DFT results

| Compound | Symmetry | System | Functional | EA [eV] |
|---|---|---|---|---|
| CaC2 | I4/mmm | (110) surface, ending in CaC2 over CaC2, from the bulk band edges | HSE06 hybrid DFT | 3.22 |